Calculated properties

Formula, Space group, Functional, Formation energy [eV per atom]
NaMg₂InTe₄, "Pmn2₁, no. 31", r2SCAN+rVV10, -0.86